Ag40GaSb7S32 (Cm) was studied in r2SCANh, where its magnetic moment per atom equals 0.00 μ_B/atom.